AgCdCuSiTe4 (space group No. 82), temperature: 600, carriers: electrons, doping: 19 | r2SCAN | polar optical phonon scattering rate of electrons in the pure crystal at 600 K 32.0 per ps | AMSET peak σS² along the most favourable axis divided by σS² along the least favourable axis at equal n-type doping and 600 K 1.7 | electron DP constant 5.3 eV | optical dielectric constant (AMSET input) 10.3 | AMSET input static dielectric constant ε_0 12.6 | effective polar optical phonon energy 18 meV
InSiTe3 (space group No. 148), temperature: 600, bands: hse06, carriers: electrons, doping: 19 | AMSET without the carriers' screening of phonons (r2SCAN's bands fitted to HSE06's, with spin-orbit coupling) | polar optical phonon scattering rate of electrons in the pure crystal at 600 K 118.4 per ps | Seebeck coefficient calculated with AMSET at 600 K and an electron concentration of 10¹⁹ cm⁻³ -424 uV/K